crystal; symmetry; case; functional; remark; near-EF spin polarization [%]; M_tot per cell [Bohr magnetons]
rhombohedral bismuth nickel fluoride BiNiF6; R-3; Cd substitutional on Ni, on 1 of 4 sublattice sites; MS0; doubtful; 21.07; 2